Computed values

We ran r2SCAN+rVV10 on AgZn3ScSe5 [R3m] and found that its magnetic moment per atom is 0.00 μB per atom.
When NiMnF4 [I41md] is calculated with r2SCAN+U, the magnetic moment per atom is 0.00 μB per atom.
When SrPtAs2O5 [Pnma] is calculated with r²SCAN, the magnetic moment per atom is 0.00 μB per atom.
When Ni2SiTe4 [R3m] is calculated with r2SCAN+rVV10 (remark: the magnetic order is undecided), the magnetic moment per atom is 0.04 μB per atom.
We ran r²SCAN on Sr7LaTi2V6O24 [Amm2] and found that its magnetic moment per atom is 0.17 μB per atom.
When MgInAlO4 [Pnma] is calculated with r²SCAN, the magnetic moment per atom is 0.00 μB per atom.
When ThMn2Ge2 [I4/mmm] is calculated with r²SCAN, the magnetic moment per atom is 0.00 μB per atom.
We ran HSE06+D3 on ruthenium trioxide [P21/c] and found that its magnetic moment per atom is 0.00 μB per atom.
When V5S6 [P6322] is calculated with r²SCAN, the magnetic moment per atom is 0.09 μB per atom.
We ran r2SCAN+rVV10 on MgAu2S2 [I41/amd] and found that its magnetic moment per atom is 0.00 μB per atom.
We ran r²SCAN on CaMgRh2O5 [P63/mmc] and found that its magnetic moment per atom is 0.00 μB per atom.
We ran r²SCAN on Ti2Cr3Ge4 [Pnma] and found that its magnetic moment per atom is 0.00 μB per atom.
We ran r²SCAN on Co4Mn4Si7PN16 [P1] and found that its magnetic moment per atom is 0.28 μB per atom.
When ScSiBi4 [P-1] is calculated with r2SCAN+rVV10, the magnetic moment per atom is 0.00 μB per atom.
When LaTiSbS6 [P6322] is calculated with r2SCAN+rVV10, the magnetic moment per atom is 0.00 μB per atom.
We ran r2SCAN+rVV10 on Li26AgBi9 [P31m] and found that its magnetic moment per atom is 0.00 μB per atom.
When AcZr5Ga3 [P6/mmm] is calculated with r²SCAN, the magnetic moment per atom is 0.00 μB per atom.
We ran r2SCAN+rVV10 on Cr2CuAs2 [P21/m] (remark: the magnetic order is undecided) and found that its magnetic moment per atom is 0.15 μB per atom.
We ran r²SCAN on YGaO2 [P21/m] and found that its magnetic moment per atom is 0.00 μB per atom.
We ran r2SCAN+rVV10 on ScZr2N3I2 [R3m] and found that its magnetic moment per atom is 0.00 μB per atom.
When MgTa2N4 [P41212] is calculated with r²SCAN, the magnetic moment per atom is 0.00 μB per atom.
When NiSi3 [Pm-3m] is calculated with r²SCAN, the magnetic moment per atom is 0.00 μB per atom.
We ran r²SCAN on ordered Na0.5Li0.5TiHF6 [C2/c] and found that its magnetic moment per atom is 0.00 μB per atom.
When FeBSe3 [Pmn21] is calculated with r2SCAN+rVV10, the magnetic moment per atom is 0.00 μB per atom.
We ran r²SCAN on ZrTcO4 [P-421m] and found that its magnetic moment per atom is 0.00 μB per atom.
We ran r2SCAN+U on LaMnHfO5 [P31m] and found that its magnetic moment per atom is 0.00 μB per atom.
We ran HSE06 on Lu2RuO6 [C2/c] and found that its magnetic moment per atom is 0.00 μB per atom.
We ran r²SCAN on CaAu3BiF2 [P4/nmm] and found that its magnetic moment per atom is 0.00 μB per atom.
When SrVN2 [P4/nmm] is calculated with r²SCAN, the magnetic moment per atom is 0.00 μB per atom.
When Ga2Se2S [Cc] is calculated with r2SCAN+rVV10, the magnetic moment per atom is 0.00 μB per atom.
When MnGeS3 [C2] is calculated with r2SCAN+rVV10, the magnetic moment per atom is 0.00 μB per atom.
We ran r²SCAN on NbFe4Al7 [P4/mmm] and found that its magnetic moment per atom is 0.13 μB per atom.